DFT results

orthorhombic Y2PtAgAl4 (Amm2) by DFT (r2SCAN) → permittivity at 633 nm (ε1) 0.97, permittivity at 633 nm (ε2) 24
rhombohedral KLi2NpBr6 (R3) by r²SCAN+rVV10 → volume 29.3 Å³/atom
ZrTi4N2 (R-3m) by DFT (r2SCAN) → quadrupole coupling size (N) 0.048 MHz, highest NQR line (N) 0.036 MHz
monoclinic La2Sc3Sn4 (P21/c) by DFT (r2SCAN) → field gradient Vzz (La) 3.17 ×10²¹ V/m², field gradient's asymmetry (La) 0.55, quadrupole coupling size (La) 15.8 MHz, highest NQR line (La) 3.28 MHz
Sc5Pt6Al (Immm) by DFT (r2SCAN) → absorption of a small sphere in water (400 to 700 nm) 32 μm²/μm³, absorption of a small sphere in water (700 to 1350 nm) 4.0 μm²/μm³
tetragonal HfSbAs (P4/nmm) by DFT (r2SCAN) → electrons per atom (filled shells, As 4s) 1.6, band centre from the Fermi level (filled shells, As 4s) -11.41 eV, electrons per atom (filled shells, As 4p) 3.4, band centre from the Fermi level (filled shells, As 4p) -4.08 eV
orthorhombic Y6ZnTe2 (Pnma) by r²SCAN+rVV10 → states at Fermi level with spin-orbit coupling 0.57 per eV per atom
orthorhombic KSr2NpO5 (Immm), 237Np Mössbauer resonance by DFT (r2SCAN) → isomer shift against NpAl2 (Np) -39 mm/s